| formula | case | theory | remark | result |
|---|---|---|---|---|
| a-InGaZnO (In:Ga:Zn = 2:1:2) with one O atom replaced by F | mean over sites | r²SCAN + transition-state theory | a learned potential made the glass; not checked against measurements; a lower hop is often missed; one hop doesn't show how mobile it is | log10 of the lowest-barrier hop rate per second, charge +1, F moving to another site, at 100 °C -5.7; log10 of the lowest-barrier hop rate per second, charge +1, F moving to another site, at 250 °C -0.3; log10 of the lowest-barrier hop rate per second, charge +1, F moving to another site, at 400 °C 2.7 |
| an interstitial O2 molecule in amorphous In-Ga-Zn oxide (In:Ga:Zn = 1:1:2) | mean over sites beside voids | HSE06 (relaxed in HSE06) + transition-state theory with r²SCAN prefactors | a learned potential made the glass; not checked against measurements; it may sooner change its charge at most sites; a lower hop is often missed; one hop doesn't show how mobile it is | log10 rate of the lowest-barrier O2 diffusion hop, in s⁻¹, charge state 0, T = 100 °C -12.0; log10 rate of the lowest-barrier O2 diffusion hop, in s⁻¹, charge state 0, T = 250 °C -5.1; log10 rate of the lowest-barrier O2 diffusion hop, in s⁻¹, charge state 0, T = 400 °C -1.2 |
| oxygen vacancy in amorphous In–Ga–Zn–O (In:Ga:Zn = 2:1:3) | mean over sites | HSE06 (relaxed in HSE06) + transition-state theory with r²SCAN prefactors | a learned potential made the glass; not checked against measurements; leaves out hops that are too fast for the theory, which lowers the mean | log10 of the vacancy hop rate (s⁻¹), lowest-barrier hop, charge state +2, 400 °C 8.1 |